We ran r2SCAN+rVV10 on Cs2RbSb2Br9 (P-3m1, no. 164) and found that its magnitude of the Rb quadrupole coupling constant is 0.498 MHz, its max. NQR freq. (Rb) is 0.249 MHz, its Vzz at the Sb nucleus is -3.70 ×10²¹ V/m², its electric field gradient asymmetry η at the antimony nucleus is 0.00, its magnitude of the Sb quadrupole coupling constant is 48.6 MHz and its max. NQR freq. (Sb) is 14.6 MHz.
When BaSr4Au2O8 (I4/mmm, no. 139) is calculated with r2SCAN, the magnitude of the Sr quadrupole coupling constant is 49.8 MHz, the max. NQR freq. (Sr) is 8.30 MHz, the Vzz at the O nucleus is 13.3 ×10²¹ V/m², the electric field gradient asymmetry η at the oxygen nucleus is 0.07, the magnitude of the O quadrupole coupling constant is 8.23 MHz and the max. NQR freq. (O) is 2.47 MHz.
We ran r2SCAN+rVV10 on cesium tetrachlorogallate (Pnma, no. 62) and found that its magnitude of the Ga quadrupole coupling constant is 3.91 MHz and its max. NQR freq. (Ga) is 2.07 MHz.
When C8H8Br2CoN4 (I4122) is calculated with r2SCAN+rVV10, the magnitude of the N quadrupole coupling constant is 3.38 MHz, the max. NQR freq. (N) is 2.71 MHz, the Vzz at the Br nucleus is 14.4 ×10²¹ V/m², the electric field gradient asymmetry η at the bromine nucleus is 0.20, the magnitude of the Br quadrupole coupling constant is 108 MHz and the max. NQR freq. (Br) is 54.2 MHz.
When Rb2NbCl4F2 (C2/m, no. 12) is calculated with r2SCAN+rVV10, the magnitude of the Nb quadrupole coupling constant is 19.4 MHz, the max. NQR freq. (Nb) is 3.23 MHz, the Vzz at the F nucleus is 1.59 ×10²¹ V/m² and the electric field gradient asymmetry η at the fluorine nucleus is 0.30.
We ran r2SCAN+rVV10 on C22H16CoN14S2 (P-1) and found that its magnitude of the S quadrupole coupling constant is 36.0 MHz and its max. NQR freq. (S) is 18.0 MHz.
We ran r2SCAN on K2Co3S4 (Fddd, no. 70) and found that its magnitude of the S quadrupole coupling constant is 7.15 MHz and its max. NQR freq. (S) is 3.59 MHz.
When ScNbGaC (P-6m2) is calculated with r2SCAN, the magnitude of the Nb quadrupole coupling constant is 22.5 MHz, the max. NQR freq. (Nb) is 3.75 MHz and the Vzz at the C nucleus is -0.01 ×10²¹ V/m².
We ran r2SCAN+rVV10 on Hg2IBr (I4mm) and found that its magnitude of the Br quadrupole coupling constant is 218 MHz and its max. NQR freq. (Br) is 109 MHz.
When Ba2TaNbO6 (Fm-3m, no. 225) is calculated with r2SCAN, the magnitude of the Nb quadrupole coupling constant is 1.31 MHz, the max. NQR freq. (Nb) is 0.219 MHz, the Vzz at the O nucleus is 1.20 ×10²¹ V/m², the electric field gradient asymmetry η at the oxygen nucleus is 0.00, the magnitude of the O quadrupole coupling constant is 0.744 MHz and the max. NQR freq. (O) is 0.223 MHz.
When LaAu8Al4 (I4/mmm, no. 139) is calculated with r2SCAN, the magnitude of the Al quadrupole coupling constant is 2.69 MHz and the max. NQR freq. (Al) is 0.805 MHz.
When Y3GeS2 (P-3m1, no. 164) is calculated with r2SCAN, the magnitude of the S quadrupole coupling constant is 2.09 MHz and the max. NQR freq. (S) is 1.04 MHz.
When Na2Al2Se3S (C2, no. 5) is calculated with r2SCAN+rVV10, the magnitude of the Al quadrupole coupling constant is 4.58 MHz, the max. NQR freq. (Al) is 1.34 MHz, the Vzz at the S nucleus is 6.34 ×10²¹ V/m², the electric field gradient asymmetry η at the sulfur nucleus is 0.84, the magnitude of the S quadrupole coupling constant is 10.6 MHz and the max. NQR freq. (S) is 5.92 MHz.
We ran r2SCAN on SrCrHO2 (P4/mmm) and found that its magnitude of the Cr quadrupole coupling constant is 23.7 MHz, its max. NQR freq. (Cr) is 11.9 MHz, its Vzz at the O nucleus is 6.02 ×10²¹ V/m², its electric field gradient asymmetry η at the oxygen nucleus is 0.84, its magnitude of the O quadrupole coupling constant is 3.72 MHz and its max. NQR freq. (O) is 1.01 MHz.
When Sr2CuReN4 (P21/m, no. 11) is calculated with r2SCAN, the magnitude of the Re quadrupole coupling constant is 199 MHz and the max. NQR freq. (Re) is 55.9 MHz.
When Ca2Sc2Sn2O (I4/mmm, no. 139) is calculated with r2SCAN, the magnitude of the Sc quadrupole coupling constant is 8.92 MHz, the max. NQR freq. (Sc) is 1.85 MHz, the Vzz at the Sn nucleus is -1.61 ×10²¹ V/m², the electric field gradient asymmetry η at the tin nucleus is 0.00, the Vzz at the O nucleus is -0.18 ×10²¹ V/m² and the electric field gradient asymmetry η at the oxygen nucleus is 0.00.